DFT results

[r2SCAN meta-GGA] Zn4InAlAs2Se4 [C2]: crystallographic density D_x = 5.06 g/cm^3, formation energy ΔE_cp relative to the most competing phases = 26 meV per atom, atomization energy per atom = 3.02 eV per atom
[HSE06 hybrid DFT] Cu2TiO3 [P63/mmc]: calculated smallest direct gap = 3.77 eV, crystallographic density D_x = 2.40 g/cm^3, formation energy ΔE_cp relative to the most competing phases = 85 meV per atom
[r2SCAN meta-GGA] Ge1 Nd1 Os1 Si2 (100) surface [I4mm, #107]: work function φ = 4.24 eV
[r2SCAN meta-GGA] Al3 Ga1 La2 [Fmmm, #69]: net magnetization = 0.00 μB/atom